* NiCu [P6̄m2, #187], SL with (m, n) = (3, 3): DFT (PBEsol) volume 10.9 Å³ per atom